Calculated properties

According to HISS, interstitial H near the interface of nitrided SiO2 on 4H-SiC(11-20) (3.8 Å into the amorphous SiO2 from interface 2, bonded to 1 N at charge +1, bonded to 1 Si at charge -1) (remark: one site in one model; its depth differs with its charge; the same calculation in HSE06 missed its lab check) has a defect level (+1/-1) above E$_{V}$ of 4H-SiC of 2.95 eV.